HSEsol gives SiGe [P21, #4] (4 + 4 superlattice) a photon energy at which the absorption coefficient reaches 10 μm⁻¹ of 1.754 eV, a spectral reflectance at 589 nm of 53.22 %, a refractive index n (λ = 589 nm) of 6.149, an Im(ñ) at 589 nm of 1.211, a refractive index n (λ = 193 nm) of 0.967 and an Im(ñ) at 193 nm of 2.805.
LDA gives AgGaSeS [Pmm2, #25] (1 + 1 superlattice) a Debye temperature from elastic wave velocities of 237.0 K.
BLYP gives Re2AlGaSi2 [P4mm, #99] (1 + 1 superlattice) (remark: doubtful) a mh* (harmonic average over directions) of 0.289 m_e.
PET-OMAD-S (machine-learned potential) predicts that CdZn5Se3S3 [R3] (1 + 1 superlattice) has a C44 of 23.41 GPa, a max. Γ phonon freq. (computed cell) of 294.1 cm⁻¹, a ν_VRH of 0.317, a longitudinal acoustic velocity (polycrystalline average) of 4.538 km/s, a transverse acoustic velocity vT in polycrystalline form of 2.350 km/s and a Debye temperature from elastic wave velocities of 281.1 K.